DFT results

Q: What does PET-MAD-S 1.6+D3(BJ) (machine-learned potential) give for 2H-silicon carbide (space group P6$_3$mc) (started as wurtzite)?
A: The energy relative to the R3m structure is 10.55 meV/atom.